Computed values

With r2SCAN+U, we obtain for CsMnBr3 [No. 221] a formation energy of -1.61 eV per atom. Calculations on CsOH [Pnma] with r2SCAN+rVV10 yield a formation energy of -1.47 eV per atom. When CsOH (α) is measured, the formation enthalpy is -416.7 kJ/mol, or -1.44 eV/atom (298 K). With DFT (r2SCAN), we obtain for LaBe2H7 [R-3m] a formation energy of -0.27 eV per atom. Calculations on BaIn2Te4 [No. 66] with DFT-PBE yield a formation energy of -0.79 eV per atom.